First-principles data

Compound  Space group  Case  Functional  Remark  Result
Mg₂La₈In intermetallic  C2/m  (001) face, film thickness 22.8 Å  HSE06  -  calculated band gap 0.00 eV
Nb₂Co₂GaBi intermetallic  I4̄2d  neutral missing cobalt atom (VCo), cell size N_atoms = 24  PBEsol  -  calculated widest gap near the Fermi level 0.483 eV; calculated gap between filled and empty levels 0.000 eV
Ag₈Cu intermetallic  P3̄1m  -  SevenNet-l3i5 (machine-learned potential)  -  shear modulus (Hill average) 22.71 GPa; Young's modulus (Hill average) 63.27 GPa; elastic constant C11 133.3 GPa; elastic constant C12 83.73 GPa; elastic constant C13 77.13 GPa; elastic constant C33 142.7 GPa
Br2 Cl1 In2 K1  I4/mmm  -  HSE06  -  calculated widest gap near the Fermi level 2.252 eV; calculated gap between filled and empty levels 2.252 eV
TiV3C2P2  P3m1  -  PBEsol  doubtful: the average over energy may be far from the value at the Fermi level itself, and can even change the other way  density of states within about 0.4 eV of the Fermi level 0.385 states/eV per atom
zirconium titanium ruthenium nitride (Zr₂TiRuN₄)  P2₁/m  -  PBEsol  -  volume 10.5 Å³ per atom
Ag₇Al intermetallic  I4/mmm  (100) face, film thickness 6.1 Å  HSEsol  -  calculated band gap 0.00 eV
palladium gold telluride (Pd₈Au₂Te)  C2/m  (110) face, film thickness 3.9 Å  r2SCAN  -  work function 4.87 eV
MgLaPd₂Ga intermetallic  I4̄m2  germanium-on-gallium substitution (GeGa), 1/5 substitution  r²SCAN+rVV10  -  substitution energy 0.09 eV
magnesium zinc oxide (Mg₄Zn₃O₇)  I4/mmm  silver-on-zinc substitution (AgZn) (site 2 of 2), with 6.67% silver  SCAN+rVV10  -  net spin moment of the cell 1 μB; largest spin moment on one atom 0.415 μB
reidite (zirconium(IV) silicate)  -  gallium-on-silicon substitution (GaSi), 1/10 substitution  PBEsol  -  substitution energy 4.82 eV
ScBi2SbTe6  Pm  sheet, 2 layers  r²SCAN+D3(BJ)  doubtful  mean electron effective mass 0.29 electron masses